the process e⁻ + CF3SH → CF3 + SH⁻ (dissociative attachment, gas phase) (parent molecule: trifluoromethanethiol) was studied in r2SCAN-D4//ωB97X-D3(BJ) (remark: not checked against measurements), where its thermochemical threshold Eth(0 K) equals 0.88 eV.